| formula | space group | system | theory | conduction band minimum below the vacuum level [eV] |
|---|---|---|---|---|
| (11$\bar{2}$0)-oriented 2H-LiNbS$_2$ surface | - | film thickness 8.3 Å | GGA-PBE | 4.0 |
| (100)-oriented Al3 As1 P2 surface | Imm2, #44 | film thickness 11.8 Å | GGA-PBE | 4.4 |